{"formula": "MnCl2(s)", "sg": "R-3m", "case": "etch reaction MnCl2(s) + C2H6(g) → MnCl(C2H5)(g) + HCl(g)", "xc": "ωB97M-V//r²SCAN+rVV10", "remark": "only r2SCAN+rVV10 has a lab check's verdict", "energy of the overall reaction per atom removed [eV]": 4.67}
{"formula": "β-Si3N4(0001) with 6.0 NH2 and 6.0 NH per nm²", "case": "band of the Si-N stretch of NH2 bonded to Si (one mode per cell) at the reacting site after the step N-H* + N-HfCl3* → (N)2HfCl2* + HCl (earlier: HfCl4 binds at N-H and loses Cl as HCl), 1.5 nm² cell", "xc": "r²SCAN+rVV10", "remark": "the product may have lower forms", "average length of the bonds undergoing the stretching vibration [Å]": 1.699, "Cartesian interatomic force constant along the bond [eV/Å²]": 23.8, "contribution of the assigned motion to the band [%]": 76}
{"formula": "a-In–Ga–Zn–O with cation ratio In:Ga:Zn = 10:1:1", "case": "O atom (neighbours In at 2.05 Å (which has 4 O), In at 2.11 Å (5 O), In at 2.23 Å (5 O); 2.37 Å from the defect) at an O vacancy holding one H (charge -1; as H on metal; the missing O was bonded to 4 In; nearest metals In at 1.7 Å, In at 1.9 Å, In at 2.6 Å, In at 2.6 Å and In at 4.0 Å)", "xc": "LAK on r²SCAN geometries", "remark": "such values missed their lab check; a learned potential made the glass; it may ionize in a larger cell; metals trap two of the electrons, and in HSE06 such forms are almost never as stable as charge +1", "¹⁷O quadrupole coupling C_Q (eQV_zz/h) [MHz]": 5.50, "asymmetry parameter of the nuclear quadrupole interaction": 0.67}
{"formula": "adsorbed CF2C(O)CC(CF3)O → adsorbed CF3C(O)CC(CF)O + adsorbed F on θ-CuAl2(101) with Al/Cu termination", "xc": "RPBE//rev-vdW-DF2", "remark": "not checked against measurements", "reaction energy with each species adsorbed separately [eV]": -1.21}
{"formula": "a-In–Ga–Zn–O with cation ratio In:Ga:Zn = 2:1:2", "case": "O atom (bonded to 2 In and 2 Zn; 3.42 Å from the defect) at an O vacancy holding two H (charge 0; as two H on metals; the missing O was bonded to 3 In and 1 Zn; nearest metals In at 2.0 Å, Zn at 2.1 Å, In at 2.2 Å, In at 2.3 Å and Zn at 3.6 Å)", "xc": "r²SCAN", "remark": "such values missed their lab check; a learned potential made the glass", "¹⁷O quadrupole coupling C_Q (eQV_zz/h) [MHz]": 2.29, "asymmetry parameter of the nuclear quadrupole interaction": 0.71}
{"formula": "Ga dangling bond back-bonded to three N atoms near the interface of SiO2 on the polar faces of Al0.25Ga0.75N", "case": "0.6 Å into the Al0.25Ga0.75N from interface 1, the metal face, (0001), of Al0.25Ga0.75N against SiO2, total charge 0, reaction: Ga-H → bare Ga + H on a nearby anion", "xc": "HISS + transition-state theory with a kT/h prefactor", "remark": "one path at one site in one model; not checked against measurements", "order of magnitude, log10(k/s⁻¹), of the forward rate with zero-point vibrational energy correction at 125 °C": -12.9, "order of magnitude, log10(k/s⁻¹), of the forward rate with zero-point vibrational energy correction at 400 °C": -2.1}
{"formula": "clean Ni(111)", "case": "ordered monolayer of the phosphonic acid C6H7O3P (R-PO(OH)2 → RPO3* + H2, R = phenyl)", "xc": "rev-vdW-DF2", "remark": "not checked against measurements; a small difference, which magnifies errors", "reaction energy ΔEr per molecule inserted into the monolayer (from 3.21 to 3.85 molecules/nm², negative if downhill) [eV]": -1.7, "reaction energy ΔEr per molecule inserted into the monolayer (from 3.85 to 4.81 molecules/nm², negative if downhill) [eV]": -0.9}
{"formula": "t-phase Hf0.75Zr0.25O2 (space group P42/nmc) with 6.25 cation% Ge", "case": "stress-free, one quasi-random Hf23Zr7Ge2O64 cell", "xc": "r²SCAN", "remark": "the same calculation in r2SCAN+rVV10 missed its lab check", "energy referenced to the polar Pca21 structure [meV per formula unit]": 11.8}
{"formula": "amorphous In-Zn oxide (In:Zn = 1:2)", "case": "Zn atom (neighbours O at 1.94, 1.96 and 2.03 Å; H at 1.66 Å; nearest metal Zn at 2.95 Å; 1.66 Å from the defect) at an O vacancy holding one H (charge +1; as H on metal; the missing O was bonded to 4 Zn; nearest metals Zn at 1.8 Å, Zn at 1.8 Å, Zn at 2.0 Å, Zn at 2.4 Å and Zn at 3.1 Å)", "xc": "HSE06 ΔSCF on r²SCAN geometries", "remark": "not checked against measurements; a learned potential made the glass; without the cell's charged background, about 0.2 eV higher per unit of positive charge", "Zn 2p XPS binding energy shift vs. the mean over Zn atoms in the defect-free film [eV]": 0.31}
{"formula": "monoclinic HfO2", "sg": "P21/c", "case": "Sn on Hf's site next to Sn on Hf's site, in its lowest form at each charge", "xc": "r²SCAN", "remark": "its two charges lie on unlike sites or axes; not checked against measurements", "ε(−2/0) − Ev [eV]": 3.75, "pressure dependence of the (0/-2) level above EV, d(ET − EV)/dP [meV/GPa]": 54, "pressure coefficient of the (0/-2) transition level relative to the conduction band, as depth below the CBM [meV/GPa]": -48}
{"formula": "Ti2AlN", "sg": "P63/mmc", "case": "sodium diffusing interstitially", "xc": "r²SCAN", "net Bader charge of the Na atom in the transition state [e]": 0.62, "Na magnetic moment at the saddle point [μB]": 0, "defect relaxation volume in the saddle-point configuration [Å3]": 17.7, "closest Na-Al contact in the saddle-point configuration [Å]": 2.31, "closest Na-Ti contact in the saddle-point configuration [Å]": 2.81}
{"formula": "interstitial F at the coincidence interface of B20 CoSi(001) with bcc Ta(110)", "case": "one solute atom per 1.15 nm², matched at 6:15 surface cells, rotated by 1°, Ta strained by 2.7% and -3.2%", "xc": "RPBE", "remark": "not checked against measurements; an idealized interface, with no sites tried inside the Ta; the interface was relaxed in a higher electronic state", "interstitial segregation energy from bulk CoSi at the lowest-energy segregation site (negative if exothermic) [eV]": -4.52}
{"formula": "N on Si's site with added H near the interface of nitrided SiO2 on 4H-SiC(11-20)", "case": "2.3 Å into the 4H-SiC from interface 1", "xc": "HSE", "remark": "one site in one model; the passivant doesn't stay bonded at the defect; its depth differs with its charge", "net magnetic moment (spin only) in charge state +2 [μB]": 0.00}
{"formula": "α-cristobalite SiO2(101) surface with 4.9 single silanol groups/nm²", "case": "reaction O-SiH3* + O → O-SiH2* + OH (hydrogen abstraction by a radical; following O-H* + SiH3(NiPr2) → O-SiH3* + HNiPr2; the grafted Si is bonded to one O of the surface), 1.63 nm² cell", "xc": "HSE06-D3(BJ)//r²SCAN+rVV10", "remark": "not checked against measurements; its electronic state is in doubt", "reaction energy ΔEr before product desorption, referenced to the separated reactants [eV]": -0.95, "energy cost of releasing the product molecule from the surface into the gas phase [eV]": 0.41}
{"formula": "diamond(111)-H, every outermost C atom singly capped by H", "case": "Mo atom (in ClMoO2; bonded to 2 O and Cl, and to C of the surface) of the adsorbed product of the step C-H* + MoO2Cl2 → C-MoO2Cl* + HCl, coverage 1.14 per nm²", "xc": "r²SCAN on r²SCAN+rVV10 geometries", "remark": "the product may have lower forms", "Bader charge on Mo in the ground state [e]": 2.29}
{"formula": "clean strained-Si (001) surface (2×1, −1.5% in-plane strain)", "case": "neutral Te atom on Si's site, 2.29 nm² cell", "xc": "r²SCAN+rVV10", "remark": "this method missed its lab check; its electronic state is in doubt; may include the trapping of the dopant's carrier", "ΔE_seg (L9 → L4, trough site between dimer rows), <0 favourable [eV]": -0.61}
{"formula": "In2O3(111) (bixbyite, clean surface)", "case": "surface In atom (bonded to 5 O, and to O of the adsorbate; 1.2 Å below the adsorbate-free surface's top heavy atom; one of 2 alike) beside intact adsorbed hexafluoroacetylacetone (enol), coverage 0.56 per nm²", "xc": "HSE06 ΔSCF on r²SCAN+rVV10 geometries", "remark": "its lab check passed, but had no case like this; its calibration, in a metal, may not carry over", "In 3d5/2 BE (vs. E_vac of the adsorbate-free surface, one-point calibration to experiment) [eV]": 449.52}
{"formula": "Ru(0001), with a quarter layer of O in hcp hollows (2×2)", "case": "band of the antisymmetric C-H stretch of CH3 bonded to Ru (2 modes per cell) at the reacting site after the step InMe3 → InMe2* + Me*, 1.0 nm² cell", "xc": "r²SCAN+rVV10", "remark": "the product may have lower forms", "average length of the bonds undergoing the stretching vibration [Å]": 1.098, "Cartesian interatomic force constant along the bond [eV/Å²]": 29.0}
{"formula": "α-AlF3(11-20)", "case": "ligand transfer F* + SiCl2(CH3)2 → Cl* + SiFCl(CH3)2, which hands Cl to a top Al atom (originally bonded to 5 F), 1.39 nm² cell", "xc": "ωB97M-V//r²SCAN+rVV10", "remark": "r2SCAN+rVV10 missed its lab check on barriers", "activation barrier relative to the adsorbed state [eV]": 0.54, "ETS relative to the separated reactants [eV]": -0.61, "reverse activation energy from the adsorbed products [eV]": 0.52}
{"formula": "magnesium-doped GaAlAs2 (P-4m2) containing 6.8×10²⁰ cm⁻³ of substitutional Mg_Al (6.25% of that sublattice)", "case": "ordered alloy, periodic array of neutral dopants, at the undoped r2SCAN lattice, no spin-orbit coupling", "xc": "r²SCAN", "remark": "not checked against measurements", "doped-to-undoped band velocity ratio at the Fermi surface, corrected for supercell band folding": 0.96, "unfolded spectral weight at the Fermi level [%]": 93, "projection of the band onto Mg atoms at the Fermi surface [%]": 0.7, "projected weight of the undoped band on the atom to be replaced, at the Fermi surface [%]": 0.5}
{"formula": "aqueous acid attack by H3O⁺ on cluster-modeled SnO2 (Sn(OH)3-OSn(OH)3) with hydrolytic Sn-O bond rupture", "case": "2 further explicit waters, etchant at 1 mol/L, hydrolysis", "xc": "r²SCAN-D4/SMD//B3LYP-D4", "remark": "this method missed its lab check; in ωB97M-V/SMD it lies below a neighboring minimum, so is no barrier from that side; includes the metal's uptake of water; the metal may hold too few waters; forms with a further bridge, which can be much lower, were left out", "ΔG‡ (Sn–O cleavage, 25 °C, vs. separated reactants) [kJ mol⁻¹]": -41.7}
{"formula": "ordered Hf0.5Zr0.5O2", "sg": "Pc", "case": "complex of an aluminum dopant on a hafnium site and a fluorine dopant on an oxygen site, polar orthorhombic phase, Hf and Zr in alternate (001) planes, charge -1, spin 1/2, on the O site with 2 Hf and 1 Zr at a mean 2.11 Å, about C1 symmetry, nucleus: Zr with 7 O at 2.04 to 2.30 Å, 3.55 Å from the atom with the most spin", "xc": "PBEsol on HSE06 geometries", "Voronoi spin population of the atom [electrons]": 0.008}
{"formula": "dinickel silicide (Ni2Si)", "sg": "Pnma", "case": "chromium diffusion via vacancies, on Ni's site, paired with a vacancy of Ni, axes b < a < c, rich limits set by the pure elements or spontaneous vacancies, ignoring other compounds", "xc": "optB86b-vdW on r²SCAN geometries", "remark": "the same calculation in r2SCAN missed its lab check; diffusion in real samples may be far faster", "diffusion activation energy at the equilibrium vacancy concentration under Ni-rich conditions [eV]": 2.49, "diffusion activation energy at the equilibrium vacancy concentration under Si-rich conditions [eV]": 1.69}
{"formula": "hydrogen-passivated Si(100)-2×1 surface with one H bonded to each dimer Si atom", "case": "reaction Si-H* + W(NtBu)2(NMe2)2 → Si-NMe2* + WH(NtBu)2(NMe2) (ligand's swap with surface hydrogen), 1.18 nm² cell", "xc": "HSE06-D3(BJ)//r²SCAN+rVV10", "remark": "not checked against measurements", "adsorption energy E_ads of the reactant (negative = exothermic) [eV]": -0.94, "E_rxn (non-interacting reactants to non-interacting products) [eV]": 0.06, "reaction energy ΔEr before product desorption, referenced to the separated reactants [eV]": -0.71, "energy cost of releasing the product molecule from the surface into the gas phase [eV]": 0.77}